| crystal | system | functional | remark | result |
|---|---|---|---|---|
| free-standing (010) slab of polar orthorhombic (Pca21) ZrO2 with 8 cation layers | unpassivated film, lattice optimized in the film plane, pre-relaxation areas, c is the polar axis | one-shot HSE06 on r2SCAN+rVV10 orbitals and geometries | this method missed its lab check; the k-mesh can miss a band edge | IE from the bulk valence band edge (two-face mean) 8.42 eV |
| benzotriazole adsorbed on bare α-Al2O3(0001) | undissociated, 0.73 molecules/nm² | HSE06-D3//r2SCAN+rVV10 | - | Ead (negative values indicate attraction to the surface) -2.15 eV |